DFT results

| compound | space group | case | method | remark | result |
|---|---|---|---|---|---|
| BaTiPb2O6 | F-43m | - | DFT-HSE06 | - | theoretical Eg^dir 3.203 eV |
| monoclinic Cu2SiSe3 | Cc | - | DFT-HSE06 | - | theoretical energy gap 1.37 eV |
| Hf3ZrS8 | R-3m | +2.4% uniaxial strain along [1-100] | optB88-vdW | - | theoretical Eg^dir 0.983 eV |
| tetragonal BeZn4Se5 | I-4 | cell parameters taken from BeCd4Se5 | TASK | - | directional harmonic mean hole mass ⟨1/mh*⟩⁻¹ 0.376 m_e |
| trigonal Ga3Se2S | P3m1 | at p = 8 GPa | r²SCAN+D3(BJ) | - | average volume per atom 20.2 A^3/atom |
| LaBiIn2O6 | Pmn21 | -0.5% biaxial strain in the (010) plane | DFT-HSE06 | - | theoretical Eg^dir 4.092 eV; median energy of optical excitations 7.937 eV |
| Ag8Fe | I4/mmm | - | DFT-PBEsol | not the ground state | ΔEf 0.16 eV/atom |
| tetragonal BeCaTe2 | I-42d | - | DFT-PBEsol | doubtful: it relaxed to a cell whose proportions differ from the given one's by over 8% | CBM effective mass 0.68 m_e |
| monoclinic Sn2TiS4Se2 | C2/m | - | rVV10 | - | ΔEf -0.66 eV/atom |
| cubic Sc2Hg3Sb4 | P-43m | uniaxial strain ε = +2.4% along [110] | revTPSS | - | theoretical energy gap 0.35 eV |
| monoclinic Cs2Mg2KTlTe4 | Cm | - | DFT-r2SCAN | - | CBM effective mass 0.70 m_e |
| trigonal HgSe | P3221 | uniaxial strain ε = +2.4% along [1-100] | DFT-PBEsol | - | E_strain 1.285 meV per atom; uniaxial tensile stress (negative in compression) 0.684 GPa |